Computed values

- SrV4O8 (C2/m): r2SCAN+U elastic constant (C44) 19.1 GPa, elastic constant (C55) 18.7 GPa, elastic constant (C66) 80.2 GPa, elastic constant (C15) -5.5 GPa, elastic constant (C25) 9.9 GPa, elastic constant (C35) 1.6 GPa
- BaCaZnP2 (Cmc2_1): r2SCAN+rVV10 elastic constant (C44) 27.6 GPa, elastic constant (C55) 39.2 GPa, elastic constant (C66) 49.6 GPa
- V3PN (Cmcm): r2SCAN meta-GGA elastic constant (C44) 83.0 GPa, elastic constant (C55) 171 GPa, elastic constant (C66) 163 GPa
- Sc2Pt2InGa3 (Cm): r2SCAN meta-GGA elastic constant (C44) 81.9 GPa, elastic constant (C55) 63.9 GPa, elastic constant (C66) 42.0 GPa, elastic constant (C15) 2.2 GPa, elastic constant (C25) 1.8 GPa, elastic constant (C35) 5.3 GPa
- ZrMoO5 (C2/c): r2SCAN meta-GGA elastic constant (C44) 17.7 GPa, elastic constant (C55) 72.3 GPa, elastic constant (C66) 24.6 GPa, elastic constant (C15) 28.8 GPa, elastic constant (C25) 0.3 GPa, elastic constant (C35) -44.0 GPa
- AgSbTe2 (P4/mmm): r2SCAN+rVV10 elastic constant (C11) 83.4 GPa, elastic constant (C12) 61.9 GPa, elastic constant (C13) 31.5 GPa, elastic constant (C33) 125 GPa, elastic constant (C44) 16.3 GPa, elastic constant (C66) 45.6 GPa
- alpha-P3N5 (C2/c): r2SCAN meta-GGA elastic constant (C44) 114 GPa, elastic constant (C55) 125 GPa, elastic constant (C66) 113 GPa, elastic constant (C15) -43.8 GPa, elastic constant (C25) -13.3 GPa, elastic constant (C35) -25.3 GPa
- MgNb2Pd9 (P4/mmm): r2SCAN meta-GGA elastic constant (C11) 271 GPa, elastic constant (C12) 146 GPa, elastic constant (C13) 141 GPa, elastic constant (C33) 256 GPa, elastic constant (C44) 103 GPa, elastic constant (C66) 110 GPa
- La4PSe2S (P2/m): r2SCAN+rVV10 elastic constant (C44) 64.4 GPa, elastic constant (C55) 63.3 GPa, elastic constant (C66) 45.3 GPa, elastic constant (C15) -26.9 GPa, elastic constant (C25) 27.1 GPa, elastic constant (C35) 0.5 GPa
- Y3Te4 (C2/m): r2SCAN+rVV10 elastic constant (C11) 68.2 GPa, elastic constant (C12) 31.6 GPa, elastic constant (C13) 23.6 GPa, elastic constant (C22) 83.2 GPa, elastic constant (C23) 14.7 GPa, elastic constant (C33) 87.2 GPa
- C10H5BrO3 (P-1): r2SCAN+rVV10 elastic constant (C44) 3.3 GPa, elastic constant (C55) 11.6 GPa, elastic constant (C66) 4.4 GPa, elastic constant (C14) 0.8 GPa, elastic constant (C15) -0.6 GPa, elastic constant (C16) -4.8 GPa
- C10H14N2O4S (P-1): r2SCAN+rVV10 elastic constant (C24) -3.5 GPa, elastic constant (C25) -2.5 GPa, elastic constant (C26) 6.3 GPa, elastic constant (C34) -4.2 GPa, elastic constant (C35) 3.2 GPa, elastic constant (C36) -3.5 GPa
- Ca4Se3S (P2/c): r2SCAN+rVV10 elastic constant (C44) 46.1 GPa, elastic constant (C55) 46.2 GPa, elastic constant (C66) 38.7 GPa, elastic constant (C15) -10.7 GPa, elastic constant (C25) 10.6 GPa, elastic constant (C35) 0.0 GPa
- Nb4Mo (I4/m): r2SCAN meta-GGA elastic constant (C11) 245 GPa, elastic constant (C12) 165 GPa, elastic constant (C13) 152 GPa, elastic constant (C33) 285 GPa, elastic constant (C44) 19.8 GPa, elastic constant (C66) 58.0 GPa
- LaFeGa6 (P4/mmm): r2SCAN meta-GGA elastic constant (C11) 130 GPa, elastic constant (C12) 48.4 GPa, elastic constant (C13) 65.5 GPa, elastic constant (C33) 136 GPa, elastic constant (C44) 24.4 GPa, elastic constant (C66) 29.7 GPa
- Bi2FeO(SeO3)2Cl3 (P21/m): r2SCAN+U+rVV10 elastic constant (C44) 24.6 GPa, elastic constant (C55) 26.9 GPa, elastic constant (C66) 21.8 GPa, elastic constant (C15) -7.5 GPa, elastic constant (C25) -2.3 GPa, elastic constant (C35) -5.2 GPa
- NiIr5 (Cm): r2SCAN meta-GGA elastic constant (C44) 164 GPa, elastic constant (C55) 140 GPa, elastic constant (C66) 118 GPa, elastic constant (C15) -42.3 GPa, elastic constant (C25) -5.4 GPa, elastic constant (C35) 33.7 GPa
- HfNiRhAu (Pmmm): r2SCAN meta-GGA elastic constant (C11) 295 GPa, elastic constant (C12) 162 GPa, elastic constant (C13) 161 GPa, elastic constant (C22) 310 GPa, elastic constant (C23) 151 GPa, elastic constant (C33) 301 GPa
- CaMg2CrN4 (Pmn21): r2SCAN meta-GGA elastic constant (C44) 46.1 GPa, elastic constant (C55) 72.6 GPa, elastic constant (C66) 65.4 GPa
- ErNi9In2 (P4/mbm): r2SCAN meta-GGA elastic constant (C11) 262 GPa, elastic constant (C12) 115 GPa, elastic constant (C13) 112 GPa, elastic constant (C33) 233 GPa, elastic constant (C44) 59.7 GPa, elastic constant (C66) 87.9 GPa
- SrSnP (P4/nmm): r2SCAN+rVV10 elastic constant (C11) 74.8 GPa, elastic constant (C12) 52.8 GPa, elastic constant (C13) 11.9 GPa, elastic constant (C33) 124 GPa, elastic constant (C44) 20.1 GPa, elastic constant (C66) 47.6 GPa
- La2Sc2Ga2O (I4/mmm): r2SCAN meta-GGA elastic constant (C11) 143 GPa, elastic constant (C12) 50.9 GPa, elastic constant (C13) 27.5 GPa, elastic constant (C33) 97.1 GPa, elastic constant (C44) 33.1 GPa, elastic constant (C66) 78.7 GPa
- ZnScInSe3 (Cmcm): r2SCAN+rVV10 elastic constant (C11) 88.8 GPa, elastic constant (C12) 24.0 GPa, elastic constant (C13) 16.6 GPa, elastic constant (C22) 45.4 GPa, elastic constant (C23) 13.8 GPa, elastic constant (C33) 92.1 GPa
- Ti3TaN (C2/m): r2SCAN meta-GGA elastic constant (C11) 277 GPa, elastic constant (C12) 139 GPa, elastic constant (C13) 103 GPa, elastic constant (C22) 272 GPa, elastic constant (C23) 145 GPa, elastic constant (C33) 247 GPa
- SrMg2V2O8 (I4_1cd): r2SCAN meta-GGA elastic constant (C11) 161 GPa, elastic constant (C12) 64.5 GPa, elastic constant (C13) 55.3 GPa, elastic constant (C33) 144 GPa, elastic constant (C44) 57.7 GPa, elastic constant (C66) 45.5 GPa
- Pd3AuBi (P2_1/m): r2SCAN meta-GGA elastic constant (C46) 2.0 GPa
- Ti6In2N (P-3m1): r2SCAN meta-GGA elastic constant (C11) 200 GPa, elastic constant (C12) 74.2 GPa, elastic constant (C13) 69.1 GPa, elastic constant (C33) 252 GPa, elastic constant (C44) 63.5 GPa, elastic constant (C14) -14.5 GPa
- K4SiO4 (P21/c): r2SCAN meta-GGA elastic constant (C11) 69.6 GPa, elastic constant (C12) 32.6 GPa, elastic constant (C13) 29.9 GPa, elastic constant (C22) 68.6 GPa, elastic constant (C23) 14.5 GPa, elastic constant (C33) 63.6 GPa
- Ti6NbSb (Amm2): r2SCAN meta-GGA elastic constant (C11) 152 GPa, elastic constant (C12) 117 GPa, elastic constant (C13) 61.4 GPa, elastic constant (C22) 146 GPa, elastic constant (C23) 92.6 GPa, elastic constant (C33) 188 GPa
- C7H9N2NaO6 (P-1): r2SCAN+rVV10 elastic constant (C44) 17.4 GPa, elastic constant (C55) 5.8 GPa, elastic constant (C66) 7.1 GPa, elastic constant (C14) 3.7 GPa, elastic constant (C15) 1.5 GPa, elastic constant (C16) 0.0 GPa
- Ti3S (P42/n): r2SCAN meta-GGA elastic constant (C16) -5.5 GPa
- Ir2Cd3H12 (P1): r2SCAN meta-GGA elastic constant (C24) 4.6 GPa, elastic constant (C25) -4.5 GPa, elastic constant (C26) -1.4 GPa, elastic constant (C34) 9.1 GPa, elastic constant (C35) -3.2 GPa, elastic constant (C36) -3.8 GPa